{"formula": "C21H44LiN3Si2", "sg": "No. 1", "xc": "r2SCAN+rVV10", "elastic constant (C24) [GPa]": 0.0, "elastic constant (C25) [GPa]": -0.9, "elastic constant (C26) [GPa]": -0.7, "elastic constant (C34) [GPa]": 0.3, "elastic constant (C35) [GPa]": -1.6, "elastic constant (C36) [GPa]": 1.2}
{"formula": "C10H8CoN6O4S2", "sg": "P-1", "xc": "r2SCAN+rVV10", "electrons per atom (filled shells, Co 3d)": 7.2, "band centre from the valence band top (filled shells, Co 3d) [eV]": -2.28, "electrons per atom (filled shells, C 2p)": 2.4, "band centre from the valence band top (filled shells, C 2p) [eV]": -6.36, "electrons per atom (filled shells, O 2p)": 4.5, "band centre from the valence band top (filled shells, O 2p) [eV]": -4.56}
{"formula": "NaGaNb(PO4)3", "sg": "R3c", "xc": "r2SCAN", "r2SCAN gap without the coupling [eV]": 3.16}
{"formula": "Se2S", "sg": "No. 5", "xc": "r2SCAN+rVV10", "elastic constant (C46) [GPa]": 5.7}